We ran r2SCAN meta-GGA on Fr2MnI2Cl4 (I4/mmm) (-1% biaxial strain in the (001) plane) and found that its out-of-plane strain ε⊥ for the (001) orientation is 0.931 %.
We ran DFT-LDA on cesium zinc fluoride (Cs2ZnF5) (P4/mmm) (ε_biax = +2% in the (001) plane, all other strains zero) (remark: without LO-TO splitting) and found that its highest phonon wavenumber at q = 0 (without LO–TO splitting) is 462 cm^-1.
When Sr5BaSi2O10 (Fmm2) is calculated with DFT (PBEsol), the lowest optical-branch frequency at the BZ center (negative for an imaginary mode) is 35.87 cm^-1, the ⟨ε∞⟩ is 3.604 and the long-wavelength index of refraction (isotropic average) is 1.899.
We ran r2SCAN meta-GGA on Hf2SnGeO8 (Cmmm) and found that its hole eff. mass (directional harmonic avg.) is 1.798 m₀.
When FeZnP2O7 (P1) is calculated with PBEsol+SOC, the net spin moment is 0.36 μB per atom.
We ran DFT (PBEsol) on Zn2Ag2TeO6 (C2/m) and found that its volume is 13.9 Å³ per atom.
We ran r2SCAN meta-GGA on Ga4CdAs4S (R3m) (with the lattice vectors of ZnGa4As4S) and found that its mean nearest-neighbour distance is 2.402 Å and its average distance from the Cd site to its 4 nearest neighbors is 2.529 Å.
We ran PET-MAD-S 1.6+D3(BJ) (machine-learned potential) on potassium indium hydride (K2InH5) (P4/mmm) and found that its lowest optical-branch frequency at the BZ center (negative for an imaginary mode) is 77.83 cm^-1.